First-principles data

formula; space group; theory; result
K3NpSc3Te8; No. 166; r2SCAN+rVV10; "per-atom electron population of the occupied K(3p) states 6.0; mean energy of the filled potassium 3p states measured from the valence band edge -14.03 eV; per-atom electron population of the occupied Sc(3d) states 1.6; per-atom electron population of the occupied Np(6d) states 2.4; per-atom electron population of the occupied Np(5f) states 4.0; mean energy of the filled neptunium 5f states measured from the valence band edge -1.00 eV"
FeRbSe3V; No. 11; r2SCAN; "average atomic basin volume of rubidium from Bader analysis 27.7 Å³; average atomic basin volume of iron from Bader analysis 12.7 Å³; average atomic basin volume of vanadium from Bader analysis 10.8 Å³; average atomic basin volume of selenium from Bader analysis 31.8 Å³"